Computed values

HSE06 hybrid DFT run on HfTa3C3 (space group R3m), W substituting for Ta (site 3 of 3), 1 in 12 finished: average DOS within approximately ±0.4 eV of the Fermi level = 0.289 states/eV per atom
HSE12s run on SrScSb (space group I4/mmm) finished: average DOS within approximately ±0.4 eV of the Fermi level = 0.836 states/eV per atom